Computed values

Formula, System, Functional, Shortest Sc–C bond length (central atom to ligand) [Å], Maximum Sc–C distance (central atom to ligand) [Å], d(Sc–O) [Å], C-Sc-C bond angle [°], Smallest C–Sc–O bond angle [°], Maximum C–Sc–O valence angle [°]
gaseous ScEt2(OH)⁺, "doublet, cation of: diethyl(hydroxo)scandium", ωB97X-D3(BJ), 2.097, 2.510, 1.817, 118, 115, 122